{"formula": "Ru4Ir(10-11) surface", "sg": "R-3m", "case": "4.6 Å thick", "xc": "r²SCAN", "electron work function [eV]": 4.99}